Q: What does TASK on r2SCAN geometries give for In2O3 (Ia-3) with Ta on 1.56% of the In sites (4.8×10²⁰ cm⁻³) (periodic array of neutral dopants, site beside 6 O, at the undoped r2SCAN lattice, site symmetry 2, no spin-orbit coupling) (remark: not checked against measurements; another form is close in energy, and other methods may prefer it)?
A: The first moment of the second-lowest Ta d-derived conduction-band level, measured from the VBM is 5.33 eV, the E − EV at the bottom of the second-lowest Ta d conduction-band level is 5.26 eV, the top of the second-lowest Ta d sub-band lying in the conduction band relative to the valence band maximum is 5.41 eV, the occupancy of the next-lowest Ta d level in the conduction band is 0.0 % and the localisation on Ta of the next-to-lowest Ta d level in the conduction band is 50 %.